orthorhombic Zn₃Mg₂S₅ [Imm2], Sᵢ×, 30-site supercell
functional: DD-RSH-CAM
calculated widest gap near the Fermi level: 4.144 eV
calculated gap between filled and empty levels: 4.144 eV

cubic MoFeO₄ [F-43m], N_{O}, 1-in-16 replacement
functional: GGA-PBEsol
density of states within about 0.4 eV of the Fermi level: 0.359 states/eV per atom
spin polarisation near the Fermi level: -99.94 %
net spin moment of the cell: 17 μB
largest spin moment on one atom: 3.332 μB